Task: estimate the r2SCAN result for CrNi$_{2}$Pd [P4/mmm].
Answer: total magnetic moment per atom 0.56 μB/atom